Calculated properties

RPBE predicts that Y at the Σ13 (431)[-111] symmetric tilt grain boundary in bcc Mo (one solute atom per 1.01 nm²) (remark: only its sign in r2SCAN was checked against measurements) has a Rice-Wang change in the work of separation per solute atom (negative if embrittling) (solute left where the cleavage finds it) of -0.95 eV.